First-principles data

r2SCAN ΔSCF predicts that a Mo atom (bonded to 1 O at 2.31 Å, 10 Mo at 2.56 to 3.30 Å and 1 Si at 2.80 Å; 3.9 Å from the defect's centre; 0.3 Å outside the electrode's outer plane) at Cl on O's site (2.0 Å into the amorphous SiO2 from the electrode's outer plane) in a stack of amorphous SiO2 capacitor with Mo(110) electrodes and 1.8 excess O atoms per nm² (remark: atoms' shifts narrowly missed their lab check; one small model of the interface; the stack has a lower, rebuilt form; includes a wider rearrangement of the stack; atoms move off their sites) has a core-level Mo 3d binding-energy shift (relative to the same atom without the defect) of 0.12 eV. PBEsol ΔSCF on r2SCAN+rVV10 geometries gives a C atom (in a molecule with no bond to the surface; bonded to 3 H and C) of intact adsorbed BuSH on (101) surface of α-cristobalite SiO2 with a single-silanol density of 4.9 nm⁻² (coverage 0.61 × 10¹⁴ cm⁻²) (remark: its lab check passed, but had no case like this) a core-level C 1s binding energy (from the vacuum level of the adsorbate-free surface, calibrated to one measured line) of 289.91 eV. TASK on r2SCAN geometries gives InGaZnO4 (R3m) with Ta on 6.25% of the In sites (7.7×10²⁰ cm⁻³) (crystal with Ga and Zn in separate layers, periodic array of neutral dopants, at the undoped r2SCAN lattice, no spin-orbit coupling) (remark: not checked against measurements) a Fermi level above the conduction band edge (undoped host with as many electrons in jellium) of 1.341 eV. DFT-r2SCAN gives the γ-line for a rigid shift of 1/3[-12-10] on the (10-10) plane of CdS (cadmium sulphide) (P63mc) (interplanar spacing at the slip plane 2.42 Å, 3% tensile strain normal to the slip plane, work against the constant normal stress included) a slip vector length of 4.164 Å. DFT-HSE06 gives V_O-C_O in HfZrO4 (HZO) (Pc) (polar orthorhombic phase, Hf and Zr in alternate (001) planes, charge +3, spin 1/2, on the O site with 1 Hf and 2 Zr at a mean 2.11 Å and the O site with 2 Hf and 1 Zr at a mean 2.11 Å, about C1 symmetry, nucleus: Zr with 7 O at 2.09 to 2.29 Å, 3.18 Å from the atom with the most spin) (remark: the isotropic part is numerically unsure by about 3 MHz; the isotropic part lacks core polarization) an isotropic ⁹¹Zr hyperfine coupling a of -22.6 MHz. B2GP-PLYP-D3(BJ)//ωB97X-D3(BJ) gives gaseous Ru(CO)4(NCMe) (name: (acetonitrile)tetracarbonylruthenium) (remark: not checked against measurements) a vertical ionization energy of 7.84 eV, an adiabatic ionization energy of 6.88 eV, an adiabatic electron affinity (the anion is in loosely held pieces) of 1.50 eV and an anion vertical detachment energy (the anion is in loosely held pieces) of 3.46 eV. DFT-r2SCAN predicts that S replacing Si at the coincidence-lattice interface between Ti(0001) and Si-terminated CoSi2(111) (substituting on the most open Si site, one solute atom per 0.86 nm², matched at 7:12 surface cells, rotated by 10.9°, Ti strained by -2.2% and -2.2%) (remark: not checked against measurements; an idealized interface, with no sites tried inside the Ti; the partner has distorted; the host has moments that may be an artifact; the interface was relaxed in a higher electronic state) has a segregation energy from a substitutional site in bulk CoSi2 (negative if bound) of 0.34 eV. RPBE on rescaled PBEsol geometries predicts that the [1-10] step on the (110) surface of W (tungsten) (Im-3m) (unreconstructed, monatomic height) (remark: not checked against measurements; not resolved from the numerical error) has a step-step repulsion coefficient A (in an energy per length of A/w² for terraces of width w) of -112 meV Å. harmonic transition-state theory on rev-vdW-DF2 predicts that the surface reaction CH3CH2C(O)CCCHCHCH_ads → CH3CH2C(O)CCCHCHC_ads + H_ads on single-crystal Mo(321) (remark: this method missed its lab check on barriers) has a log10 of the forward rate constant in s⁻¹ (200 °C) of 7.5, a log10 of the forward rate constant in s⁻¹ (300 °C) of 8.5, a log10 of the forward rate constant in s⁻¹ (400 °C) of 9.1 and a log10 of the backward rate constant in s⁻¹ (300 °C, per site at unit coverages) of 3.0. HISS gives Mn_Ge in germanium-I (overall spin moment 4 μB when the defect charge is -1, 5 μB when it is -2) (remark: such values missed their lab check) an emission width at 0 K (electron capture at charge -1) of 0.08 eV and an emission width at 0 K (hole capture at charge -2) of 0.06 eV. ωB97M-V//ωB97X-D3(BJ) predicts that gaseous Co(NO)(CNMe) (name: (methyl isocyanide)(nitrosyl)cobalt) (remark: not checked against measurements; spin-contaminated) has an adiabatic electron affinity of 1.00 eV. transition-state theory on rev-vdW-DF2//r2SCAN+rVV10 predicts that the reaction C4H10O3P* + H2O → BuPO3H2 + OH* at a full inhibitor layer of butylphosphonic acid (bound by BuPO3H2 + OH* → PC4H10O3* + H2O; 4.7 per nm²) on a-Ta2O5 (4.7 OH/nm²) (at a gas pressure of 10 Pa, in a 1.27 nm² simulation cell) (remark: r2SCAN+rVV10 missed its lab check on layers' densities and losses; one patch of a glass that a learned potential made; the reference surface relaxed to a lower form; the slab has a lower form) has a Arrhenius activation energy of desorption of the gaseous product (250 °C) of 1.41 eV and a log10 of the rate constant of desorption of the gaseous product in s⁻¹ (250 °C) of 8.4. rev-vdW-DF2 gives F substituting for one Rh atom at a depth of 5.2 Å in Rh(110) (remark: this method missed its lab check on pure metals) a substitution energy (F taken from gaseous HF minus ½ H2, Rh returned to solid Rh) of 3.57 eV. r2SCAN-D4//PBE0-D3(BJ) predicts that the gas-phase reaction Sn(OEt)2 → Sn(OEt) + OEt (remark: not checked against measurements) has a bond dissociation enthalpy at 298 K of 326.4 kJ/mol. DFT-r2SCAN predicts that an O atom (neighbours Ga at 1.85 Å (which has 4 O), Ga at 1.85 Å (3 O), Zn at 1.96 Å (4 O); 3.36 Å from the defect) at an O vacancy (charge +1; the missing O was bonded to 3 Ga; nearest metals Ga at 1.8 Å, Ga at 2.0 Å, Ga at 2.1 Å, Zn at 3.3 Å and Zn at 3.6 Å) in amorphous gallium zinc oxide with an atomic Ga:Zn ratio of 1:1 (remark: a learned potential made the glass; this form is never the stable one in HSE06) has a net s spin on the atom (in its PAW sphere) of 0.008 electrons and a net p spin on the atom (in its PAW sphere) of 0.065 electrons. r2SCAN with semicore states gives a Zn atom (bonded to 5 O at 2.00 to 2.21 Å) in amorphous In-Ga-Zn oxide (In:Ga:Zn = 1:3:6) (defect-free, quenched sample 1) (remark: such values missed their lab check; a learned potential made the glass; the sign means little, as η is near 1) a quadrupole coupling C_Q of ⁶⁷Zn of -19.1 MHz. ωB97X-D3(BJ) gives gaseous SrBr2 (name: strontium dibromide) a zero-point energy of 0.028 eV. transition-state theory on optB88-vdW//r2SCAN+rVV10 gives Mo(CO)6 adsorbed on TiN(111), with a full layer of NH in the places of the next N (0.93 nm² cell) (remark: not checked against measurements) a Arrhenius activation energy of molecular desorption (250 °C) of 0.44 eV, a log10 of the rate constant of molecular desorption in s⁻¹ (150 °C) of 11.1, a log10 of the rate constant of molecular desorption in s⁻¹ (250 °C) of 12.1 and a log10 of the rate constant of molecular desorption in s⁻¹ (350 °C) of 12.8. PBE0-D3(BJ) predicts that the gas-phase reaction MnCp2 + NH3 → MnCp(NH2) + CpH (remark: a ground state's spin is unsure) has a magnitude of the transition state's imaginary frequency of 539 cm-1, a N-H distance in the transition state (breaking bond) of 1.600 Å, a Mn-C distance in the transition state (breaking bond) of 3.316 Å, a C-H distance in the transition state (forming bond) of 1.237 Å and a Mn-N distance in the transition state (forming bond) of 1.991 Å. DFT-HSE06 predicts that Ru_Hf in monoclinic hafnia (P21/c) (charge -3, spin 1/2, about C1 symmetry, nucleus: Hf with 7 O at 2.07 to 2.33 Å and 1 Ru at 2.67 Å, 2.67 Å from the atom with the most spin) (remark: hardly checked against measurements for such a metal; this charge is never the stable one; the isotropic part lacks core polarization) has an isotropic ¹⁷⁷Hf hyperfine coupling a of -4.16 MHz and an axial ¹⁷⁷Hf hyperfine coupling b (A∥ = a + 2b) of -0.39 MHz. LC-ωPBE-D3(BJ)/SMD//B3LYP-D4 gives the Sn-N bond-breaking reaction in wet etching of an oxidized tin nitride surface (modeled as the cluster Sn(OH)3-NHSn(OH)3) by aqueous OH⁻ (explicit solvation by 3 extra waters, 1 molar etchant, hydrolytic mechanism) (remark: this method missed its lab check; the change with temperature is unreliable; the metal has fewer neighbors than in many solids, so may react far more easily than its film; the metal may hold too few waters; ωB97M-V's barriers on metals are below measured ones; forms with a further bridge, which can be much lower, were left out) a log10 of the Eyring rate per bond in s⁻¹ (80 °C, 1 mol/L of etchant) of 4.8. r2SCAN with a full core hole predicts that an O atom (of a hydroxyl; neighbours Ga at 1.85 Å (which has 4 O), Zn at 2.12 Å (5 O); H at 0.968 Å; 0.97 Å from the defect) at interstitial H (charge +1; as a hydroxyl; nearest metals Ga at 2.4 Å, Zn at 2.5 Å, Zn at 2.8 Å, Zn at 2.9 Å and Zn at 2.9 Å) in amorphous In-Ga-Zn oxide (In:Ga:Zn = 1:3:2) (1 eV broadening, energy scale calibrated to ZnO's measured peak) (remark: such values missed their lab check; a learned potential made the glass) has an onset of the O K-edge absorption (where the cross-section reaches 0.25 Mb) of 533.36 eV, a centroid of the O K-edge absorption (over 528 to 548 eV) of 539.37 eV, a peak energy of the O K-edge absorption (1st of 2 peaks) of 537.0 eV and a peak energy of the O K-edge absorption (2nd of 2 peaks) of 542.6 eV. ωB97X-D3(BJ) gives gaseous In(acac)⁺ (doublet, cation of: (acetylacetonato)indium) a zero-point energy of 3.000 eV. DFT-r2SCAN gives B on Si's site with added H near the interface of HfO2/SiO2 on Si0.75Ge0.25(001) strained to Si (depth 3.1 Å in Si0.75Ge0.25 from interface 1, upper Si0.75Ge0.25(001)/SiO2 interface) (remark: one site in one model; not checked against measurements) a binding energy (positive if bound) relative to a free H atom (charge -1 before and after) of 1.42 eV, a binding energy (positive if bound) relative to a free H atom (Fermi level at the VBM of Si0.75Ge0.25) of 2.06 eV, a binding energy (positive if bound) relative to a free H atom (Fermi level at mid-gap of Si0.75Ge0.25) of 1.78 eV and a binding energy (positive if bound) relative to a free H atom (Fermi level at the CBM of Si0.75Ge0.25) of 1.49 eV.